First-principles data

## Al2 C2 Ca3 Hf3 (P-4m2)
PET-OMat-S (machine-learned potential) results
E_f: -0.14 eV atom⁻¹

## O5 Sn3 Zn2 (I4/mmm)
MACE-MPA-0 (machine-learned potential) results
E_f: -1.17 eV atom⁻¹

## WVN2 (Imm2)
DFT (PBEsol) results
E_f: -0.95 eV atom⁻¹

## Ni1 Pd1 Pt2 Si4 (Pm)
MACE-MPA-0 (machine-learned potential) results
E_f: -0.61 eV atom⁻¹

## Fe2 Ge10 V8 Y9 (Immm)
DFT (PBE) results
E_f: -0.53 eV atom⁻¹

## Mg1 O2 Zn1 (Cm)
DFT (PBEsol) results
E_f: -2.10 eV atom⁻¹

## F9 Fe3 K2 Rb1 (P63/mmc)
PBE+U results
E_f: -2.78 eV atom⁻¹

## In5P3As2 (Cm)
PET-OMat-S (machine-learned potential) results
E_f: -0.23 eV atom⁻¹

## Cl1 Mg1 Mn1 P1 (R3m)
DFT-LDA results
remark: not the ground state; doubtful
E_f: -0.67 eV atom⁻¹

## CuInTe2 (R-3m)
DFT (PBEsol) results
E_f: -0.12 eV atom⁻¹
experiment: CuInTe2 (I-42d): formation enthalpy = -107.1 kJ/mol

## KAlF4 (Cmmm)
SevenNet-0+D3(BJ) (machine-learned potential) results
E_f: -3.27 eV atom⁻¹

## Ge1 O2 Zn1 (Pmc21)
WC results
E_f: -1.38 eV atom⁻¹

## O8 Si3 Ti1 (P3)
DFT (r2SCAN) results
E_f: -3.08 eV atom⁻¹

## Gd1 Ni1 Si1 (P21/c)
PBE+U results
E_f: -0.75 eV atom⁻¹

## La1 O6 Sc2 Y1 (R3)
RPBE results
E_f: -3.32 eV atom⁻¹

## B20 PtAl (P213)
TPSS results
E_f: -1.03 eV atom⁻¹
experiment: formation enthalpy = -47.95 kcal/mol, or -1.04 eV/atom (298 K)